Computed values

DFT (PBEsol) gives hexagonal MnCo4Fe in P6/mmm (remark: doubtful) a MAE per atom (> 0 for easy axis) of -0.053 meV atom⁻¹ and a magnetocrystalline anisotropy energy per unit volume (positive values favor an easy axis) of -0.776 MJ/m³. DFT-LDA predicts that tetragonal MnLaNP in P4/nmm ((001) in-plane biaxial strain of -1.5%) (remark: doubtful) has a MAE per atom (> 0 for easy axis) of 0.008 meV atom⁻¹, a magnetocrystalline anisotropy energy per unit volume (positive values favor an easy axis) of 0.097 MJ/m³, a mL (most magnetic element) of -0.001 Bohr magnetons, an E(ε) − E(0) of 7.181 meV atom⁻¹ and a direction-averaged in-plane stress σip (positive for tension) of -5.533 GPa. DFT (PBEsol) gives rhombohedral AgCo in R-3m (remark: doubtful) a MAE per atom (> 0 for easy axis) of -0.100 meV atom⁻¹ and a magnetocrystalline anisotropy energy per unit volume (positive values favor an easy axis) of -1.164 MJ/m³. DFT (PBEsol) gives tetragonal Ir3Co in I4/mmm (remark: doubtful) a MAE per atom (> 0 for easy axis) of -0.466 meV atom⁻¹ and a magnetocrystalline anisotropy energy per unit volume (positive values favor an easy axis) of -5.653 MJ/m³.